Simulation summary

When SnBaTe2 (space group R-3m, rhombohedral) is calculated with HSEsol, the calculated band gap is 1.71 eV.